Simulation summary

[r²SCAN] tetragonal TlAgTe2 [I-4m2, #119]: magnetization M = 0.00 μB/atom
[r²SCAN+rVV10] cubic MgZrRhTl [F-43m, #216]: magnetization M = 0.00 μB/atom
[r²SCAN] Sc6Rh4Sn [P-6m2]: magnetization M = 0.00 μB/atom
[r²SCAN] CaPd2H2 [Imm2]: magnetization M = 0.00 μB/atom
[r²SCAN+rVV10] rutile TiO2 [P42/mnm]: magnetization M = 0.00 μB/atom
[r²SCAN] SrPt3Al2 [P6/mmm]: magnetization M = 0.00 μB/atom
[r²SCAN] cubic Li4MnVO8 [F-43m, #216]: magnetization M = 0.00 μB/atom
[r²SCAN] cubic Na2PtI6 [Fm-3m, #225]: magnetization M = 0.00 μB/atom